DFT results

Formula & Symmetry & Case & Functional & Remark & Result \\
\hline
non-crystalline Ga2O3 & - & Ga atom (neighbours O at 1.87, 1.89, 1.89 and 2.01 Å; nearest metal Ga at 2.86 Å; 1.73 Å from the defect) at an O vacancy (charge +1; the missing O was bonded to 3 Ga; nearest metals Ga at 1.7 Å, Ga at 1.9 Å, Ga at 2.4 Å, Ga at 3.3 Å and Ga at 3.6 Å) & DFT-r2SCAN & not checked against measurements; a learned potential made the glass; this method's Ga and In couplings were 30 to 70% too small in two measured radicals; the isotropic part lacks core polarization; this form is never the stable one in HSE06 & isotropic average Tr(A)/3 of the ⁶⁹Ga hyperfine tensor 1000 MHz; ⁶⁹Ga principal hyperfine coupling (smallest in magnitude) 960 MHz; intermediate-magnitude ⁶⁹Ga A-tensor principal component 964 MHz; ⁶⁹Ga hyperfine principal value (largest in magnitude) 1076 MHz \\
La6Pd13Zn4 & Im-3m & r2SCAN structure & r2SCAN + SOC + Boltzmann transport with a constant mean free path & not checked against measurements & transverse orbital magnetoresistance Δρ/ρ at Bλ = 100 T nm (averaged over three axes) 1.9 %; transverse orbital magnetoresistance Δρ/ρ at Bλ = 1000 T nm (averaged over three axes) 55 %; longitudinal orbital magnetoresistance Δρ/ρ at Bℓ = 100 T nm, averaged over three axes 2.0 %; longitudinal orbital magnetoresistance Δρ/ρ at Bℓ = 1000 T nm, averaged over three axes 38 % \\
CoCp2 adsorbed on a free monolayer of h-BN & - & coverage 0.74 per nm², intact & rev-vdW-DF2//r2SCAN+rVV10 & not checked against measurements & adsorption energy (negative if bound) -0.41 eV \\
adsorbate-free Co(0001) surface & - & ordered monolayer of the carboxylic acid C5H10O2 (R-COOH → RCOO* + ½ H2, R = butyl), packing density 5.44 molecules/nm², 2 per supercell & rev-vdW-DF2 & this kind of calculation missed its lab check; such changes were mostly too negative & coating-induced work function change -1.60 eV \\
HfF4 in the amorphous phase & - & ligand transfer F* + BCl3 → Cl* + BFCl2, which hands Cl to a top Hf atom (originally bonded to 6 F), surface area of 1.39 nm² per cell & r2SCAN+rVV10 & a ligand has nearly transferred in the adsorbed state; one site of one small amorphous model & zero-point correction to the activation barrier from the adsorbed state -0.03 eV \\
the gas-phase dissociative ionization e⁻ + LaMe3 → LaMe2 + CH3⁺ + 2 e⁻ & - & - & ωB97M-V//ωB97X-D3(BJ) & not checked against measurements & Eth (thermochemical, 0 K) 12.55 eV \\
aqueous cleavage of the Si-O bond of Si(OH)-O at a corner of the cage Si4O6, whose other corners bear H (a cluster model of SiO2) by F⁻ & - & 3 extra explicit H2O, [etchant] = 1 M, associative pathway & PBE0-D3(BJ)/SMD//B3LYP-D4 & this method missed its lab check & maximum Gibbs energy rise from the reactants or any minimum to a later transition state at 25 °C 38.1 kJ/mol; decadic logarithm of the Eyring–Polanyi rate per bond in s⁻¹ at 25 °C with etchant at 1 mol dm⁻³ 6.1 \\
wz-AlN with Sc on 16.7% of all cation sites, ordered into alternate cation layers along c & - & Al40Sc8N48 supercell, zero stress & DFT-HSE06 & the same calculation in r2SCAN+rVV10 missed its lab check & piezoelectric coupling coefficient kt^2 11.0 % \\
Si substituting for Ni at the Σ5 (310)[001] symmetric tilt grain boundary in CsCl-type NiAl & - & 1.29 solute atoms per nm² & r2SCAN + Landauer transport & this method missed its lab check on pure metals' clean boundaries; may not be converged & solute-induced increase in specific grain boundary resistance 0.121 fΩ m²; resistance-area product 0.696 fΩ m²; average reflection probability R 41.0 %; Landauer conductance divided by cross-sectional area 0.5899 ×10¹⁵ S/m² \\
a 3-layer stack of MoSe2 in AbA BcB CaC stacking & - & sites lettered from the bottom, anions in capitals, in an applied vertical field D/ε0, positive upward, atoms held fixed, steps are vacuum above minus below, without the applied field's own drop & r2SCAN+rVV10 & not checked against measurements & electrostatic potential jump at a displacement field of 2 V/nm 3246.9 mV \\
the aqueous cleavage of the Si-N bond of SiF3-N(SiH3)2 (a cluster model of silicon nitride) by NH2OH (by its O) & - & 3 further explicit waters, etchant at 1 mol/L, associative path & LC-ωPBE-D3(BJ)/SMD//B3LYP-D4 & this method missed its lab check; the change with temperature is unreliable; ωB97M-V's Si-N barriers are far below those from measured etch rates & decadic logarithm of the Eyring–Polanyi rate per bond in s⁻¹ at 80 °C with etchant at 1 mol dm⁻³ 4.1 \\
5-layer stack of InSe in AbbA CaaC AbbA CaaC AbbA stacking & - & stacking order: bottom → top, anions: uppercase & r2SCAN+rVV10 & - & lattice constant set equal to that of the freestanding monolayer 4.005 Å \\